Simulation summary

At the rev-vdW-DF2 level, the reaction CCO* → CO* + C* on Ni(111) (remark: not checked against measurements) shows a reaction energy for separately adsorbed reactants and products of -0.28 eV.
According to RPBE//rev-vdW-DF2, the elementary step CFO* + * → CO* + F* on Ir(111) (remark: not checked against measurements) has a reaction energy for separately adsorbed reactants and products of -0.81 eV.
According to optB88-vdW//rev-vdW-DF2, the elementary step MoO(CH$_{3}$)Cl$_{2}$* + * → MoO(CH$_{3}$)Cl* + Cl* on Mo(110) (remark: this method puts whole depositions too far uphill; a bond is so stretched that an adsorbate may be little more than its pieces) has a reaction energy for separately adsorbed reactants and products of -0.39 eV.
According to rev-vdW-DF2, the reaction Al(CH3)2Cl* + RuCl4* → Al(CH3)2Cl2* + RuCl3* on Al-terminated RuAl(100) (remark: this method puts whole depositions too far uphill; a bond is so stretched that an adsorbate may be little more than its pieces) has a reaction energy for separately adsorbed reactants and products of -0.10 eV.
According to r2SCAN+rVV10//rev-vdW-DF2, the reaction chain-C6* → 2 CCC* on Al-terminated γ-TiAl(110) (chain-C6: a chain of bare carbon atoms) (remark: not checked against measurements; the slab's lower magnetic state isn't used) has a reaction energy for separately adsorbed reactants and products of -0.69 eV.
According to HSE06-D3(BJ)//r2SCAN+rVV10, the reaction N-H* + MoCl5 → N-MoCl4* + HCl at a full inhibitor layer of acetic acid (bound by AcOH + NH2* → C2H3O2* + NH3; 4.3 per nm²), less one molecule per cell, on amorphous Si$_{3}$N$_{4}$ surface with 4.3 NH$_{2}$ nm⁻² and 4.3 NH nm⁻² (simulation cell cross-section 1.16 nm²) (remark: not checked against measurements; its edge-sharing tetrahedra may be unusually reactive; one patch of a glass that a learned potential made; the by-product is still bonded; the slab has a lower form) has a reaction energy ΔE$_{r}$ from isolated reactants to the intermediate before by-product release of -1.49 eV.
At the RPBE//rev-vdW-DF2 level, the elementary step SiHOH* + * → SiOH* + H* on Ru(0001) (remark: not checked against measurements; a bond is so stretched that an adsorbate may be little more than its pieces) shows a reaction energy for separately adsorbed reactants and products of -0.15 eV.
According to HSE06-D3(BJ)//r2SCAN+rVV10, the reaction C4H12NSi* + H2 → C4H13NSi + H* at a full inhibitor layer of bis(dimethylamino)dimethylsilane (bound by SiMe2(NMe2)2 + H* → SiC4H12N* + C2H7N; 1.7 per nm²) on amorphous HfO$_{2}$ surface with an OH density of 6.7 nm⁻² (simulation cell cross-section 1.19 nm²) (remark: r2SCAN+rVV10 missed its lab check on layers' densities and losses; one patch of a glass that a learned potential made) has a reaction energy from the separated reactants to the separated products of 2.04 eV.
According to r2SCAN+rVV10, the reaction Si-O + HF → Si-F + H-O of one molecule with one Si-O bond in Zn$_{2}$SiO$_{4}$ (amorphous) (at a representative 1.61 Å Si–O bond, with the attacked Si coordinated by 4 O, and the leaving O by 1 Si and 2 Zn at 130° and 139° to that bond) (remark: this method missed its lab check on reaction energies; a learned potential made the glass; other bonds change too; the search is unsure in glasses with a metal; the molecule splits at another bond first; the attacked bond doesn't fully break) has a ΔE$_{rxn}$ (vs. free molecule + empty glass, negative = favourable) of -0.31 eV.
At the r2SCAN+rVV10 level, the reaction RuO4 → RuO3* + O* at a full inhibitor layer of 1,2,4-triazole (bound by triazole → C2H2N3* + ½ H2; 5.4 per nm²) on bare (111) face of copper (simulation cell cross-section 1.48 nm²) (remark: not checked against measurements; the inhibitors move aside, over an unknown barrier) shows an energy of the adsorbed products relative to the separated reactants of -1.75 eV.
At the r2SCAN+rVV10//rev-vdW-DF2 level, the H$_{2}$O + F → HF + OH reaction with all species adsorbed on Co(0001) (remark: not checked against measurements) shows a reaction energy for separately adsorbed reactants and products of 0.37 eV.
At the ωB97M-V//r2SCAN+rVV10 level, the reaction O-H* + Hf(MeCp)2Me2 → O-Hf(MeCp)Me2* + MeCpH (Hf(MeCp)2Me2 = dimethylbis(methylcyclopentadienyl)hafnium) on methylated amorphous SiO$_{2}$ with 2.8 Si-CH$_{3}$/nm² and 1.4 OH/nm² (model of SiOCH) (simulation cell cross-section 1.45 nm²) (remark: not checked against measurements; one patch of a glass that a learned potential made; the slab may have a lower form) shows an energy of the adsorbed products relative to the separated reactants of -1.02 eV, a reaction energy from the separated reactants to the separated products of -0.44 eV and a product desorption energy of 0.57 eV.